{"formula": "low-density a-InGaZnO4 (ρ = 4.75 g/cm³)", "case": "Zn atom (bonded to 4 O; 3.88 Å from the defect) at an O vacancy (charge +2; the missing O was bonded to 2 In and 1 Ga; nearest metals In at 2.1 Å, In at 2.3 Å, Ga at 2.7 Å, Ga at 3.3 Å and Ga at 3.9 Å)", "xc": "LAK on r²SCAN geometries", "remark": "such values missed their lab check; a learned potential made the glass", "quadrupole coupling C_Q of ⁶⁷Zn [MHz]": -25.9}
{"formula": "amorphous In-Zn oxide (In:Zn = 1:2)", "case": "Zn atom (bonded to 5 O at 2.00 to 2.12 Å), defect-free, quenched sample 2", "xc": "r²SCAN", "remark": "such values missed their lab check; a learned potential made the glass", "quadrupole coupling C_Q of ⁶⁷Zn [MHz]": -7.3, "field-gradient asymmetry η": 0.86}